Calculations on N_O near the a-HfO2/a-In3GaZn2O8 interface (0.5 Å into the amorphous In3GaZn2O8 from interface 1, at a site bonded to 1 Ga + 1 Hf + 1 Zn) with DFT-HSE06 (remark: one site in one model; a metastable level; the glass itself may hold the carrier; includes a wider rearrangement of the stack; not converged with the cell's size; this method missed its lab check; includes rebonding) yield a vertical charge transition level above the VBM of amorphous In3GaZn2O8 (charge +2 → +1) of 2.87 eV, an E(q = +1, geometry of q = +2) − E(q = +1, relaxed geometry) of 1.33 eV, a vertical charge transition level above the VBM of amorphous In3GaZn2O8 (charge +1 → +2) of -0.24 eV, an E(q = +2, geometry of q = +1) − E(q = +2, relaxed geometry) of 1.78 eV and a configuration coordinate displacement ΔQ for the +2/+1 transition of 16.9 amu^½ Å.